crystal & space group & case & functional & remark & result & observed \\
\hline
TaPbSe2 (11-20) & P-6m2 & 10.2 Å thick & AM05 & doubtful: it includes the strain energy of another functional's geometry & E_surf 0.92 J m⁻² & - \\
SiO2 & C2 & - & DFT-HSE06 & - & computed largest eigenvalue gap in the neighborhood of the Fermi level 7.524 eV; computed energy gap between occupied and unoccupied states 7.524 eV & SiO2 (α-quartz, P3121): band gap = 8.9 eV \\
InGa2Al3P6 & P31m & - & DFT-PBE & doubtful & m_e* 0.31 m_e & - \\
MgHf2O5 & Cmcm & - & DFT-PBE & - & heat of formation -3.35 eV/atom & - \\